Computed values

With r2SCAN meta-GGA, we obtain for pyrite-type PbO2 in Pa-3 a length of lattice vector a of 5.378 angstrom, a ρ<sub>calc</sub> of 10.22 g/cm³, a mean distance to the closest neighbouring atom of 2.196 angstrom and a mean O–neighbor distance (3 nearest neighbors) of 2.196 angstrom. Experimentally, PbO2 (P42/mnm) has a density of 9640 kg/m³ (298 K).
With HSE06 hybrid DFT, we obtain for the (110) surface of Rb2KCoH6 in Fm-3m (11.7 Å film) a CBM depth below vacuum of 1.36 eV.
With r2SCAN meta-GGA, we obtain for a Nb dopant on a Ta site (NbTa) in Ba<sub>3</sub>O<sub>7</sub>Ta<sub>2</sub> in I4/mmm, No. 139 (doped with 25% niobium) a DOS near E<sub>F</sub> (about ±0.4 eV) of 0.253 states/eV per atom.
With r²SCAN+rVV10, we obtain for a Ta dopant on a La site (TaLa) (site 1 of 2) in C-type La<sub>2</sub>O<sub>3</sub> (1/16 substitution) an energy of substitution of 3.97 eV.
With DFT (PBEsol), we obtain for MgHg2S3 in Cmc21 a m<sub>e</sub>* of 0.11 m_0.
Calculations on CaZnGe in P63/mmc with DFT (PBEsol) yield a cell volume per atom of 21.0 Å^3/atom.
With DFT-LDA, we obtain for the (100) surface of Ca2Mg5Y in I4/mmm (10.7 Å film) a calculated bandgap energy of 0.00 eV.
Calculations on Sr4BiTe2Br in I4/mmm with r²SCAN+D3(BJ)-ATM yield a formation energy of -1.88 eV per atom.
With r2SCAN meta-GGA, we obtain for In<sub>2</sub>PSb in I-42d, No. 122 a m<sub>e</sub>* of 0.03 m_0.
Calculations on the AlB<sub>5</sub>N<sub>6</sub> (100) surface in C2, No. 5 (11.9 Å thick layer) with PBEsol+D3(BJ) (remark: doubtful: it includes the strain energy of another functional's geometry) yield a specific surface energy of 2.90 J/m^2.
With rev-vdW-DF2, we obtain for a 2D slab of BNbSe in R-3m, No. 166 (1 monolayer) a DOS near E<sub>F</sub> (about ±0.2 eV) of 0.251 states/eV per atom.
With DFT (PBEsol), we obtain for a neutral O vacancy (site 2 of 2) in BaSr7Ti8O24 in Pm-3m (40-atom cell, from the pure elements) (remark: doubtful: the cells may be in different spin or electronic states, so their differences needn't come from the stated change) a formation energy E<sub>f</sub> of 5.31 eV.
With r2SCAN meta-GGA, we obtain for a neutral As interstitial (As<sub>i</sub>) in As<sub>4</sub>Ga<sub>3</sub>In<sub>2</sub>Sb in I-4m2, No. 119 (supercell size: 30 atoms, reference: pure elements) (remark: doubtful) a formation energy E<sub>f</sub> of 2.50 eV.
With SevenNet-0+D3(BJ) (machine-learned potential), we obtain for F<sub>7</sub>In<sub>3</sub>Se in P3m1, No. 156 a cell volume per atom of 21.0 Å^3/atom.
Calculations on the AsISr<sub>2</sub> (11-20) surface in R-3m, No. 166 (9.1 Å thick layer) with HSE06 hybrid DFT yield a calculated lowest direct band-gap energy E<sub>dir</sub> of 1.662 eV.
Calculations on Hg<sub>3</sub>S<sub>2</sub>Se in Cmc2<sub>1</sub>, No. 36 with DFT (PBEsol) yield a formation energy of -0.20 eV per atom.